First-principles data

Co2 H1 Mn1 O6 (#8), (201) facet by r²SCAN+rVV10 => surface energy 1.38 J/m2
La2CuAlO6 (R32), (10-10) surface by r²SCAN+U => surface energy 1.47 J/m2
Hf3 N1 Ti1 (#12), (11-1) facet by r²SCAN => surface energy 1.91 J/m2
MgAl2(CN2)4 (R-3m), (12-32) surface by r²SCAN+rVV10 (remark: perhaps lowered by a distortion) => surface energy 0.68 J/m2
CaLa2Te4 (I-42d), (001) surface by r²SCAN => surface energy 0.52 J/m2
GaAlTeSe2 (Cc), (130) surface by r²SCAN+rVV10 => surface energy 0.51 J/m2
Fe3Rh4 (C2/m), (001) surface by r²SCAN => surface energy 2.40 J/m2
RbCO2N4 (C2/c), (021) surface by r²SCAN+rVV10 => surface energy 0.31 J/m2
Hf2 K3 Mg1 Te10 Ti2 (#2), (110) facet by r²SCAN => surface energy 0.27 J/m2
Ba3 La4 O24 Sr1 V8 (#123), (211) facet by r²SCAN => surface energy 1.33 J/m2
Ge1 Li2 Mn2 O5 (#36), (100) facet by r²SCAN => surface energy 1.38 J/m2
Mo2 Nd1 O7 (#62), (100) facet by r²SCAN => surface energy 0.08 J/m2
Ge2Te (Cmcm), (010) surface by r²SCAN+rVV10 => surface energy 0.19 J/m2
iron phosphate (#2), (001) facet by r²SCAN => surface energy 0.24 J/m2
Cu1 Mn2 (#69), (113) facet by r²SCAN => surface energy 1.57 J/m2
Al1 Mn3 Ti2 (#194), (11-20) facet by r²SCAN => surface energy 2.05 J/m2
Co2 Mn2 Si1 (#166), (0001) facet by r²SCAN => surface energy 2.24 J/m2
As4 S3 Se3 (#157), (10-10) facet by r²SCAN+rVV10 => surface energy 0.25 J/m2
cristobalite-type BPO4 (I-4), (100) surface by r²SCAN => surface energy 0.81 J/m2
Ga1 Ge1 Mn2 (#139), (112) facet by r²SCAN => surface energy 0.81 J/m2
Fe1 K1 Te2 (#122), (211) facet by r²SCAN+rVV10 => surface energy 0.38 J/m2
Pt2 Sc1 Zn1 (#225), (110) facet by r²SCAN => surface energy 1.29 J/m2
C5H4 (#1), (120) facet by r²SCAN+rVV10 => surface energy 0.13 J/m2
Cs2 Sb2 Si1 (#72), (010) facet by r²SCAN => surface energy 0.12 J/m2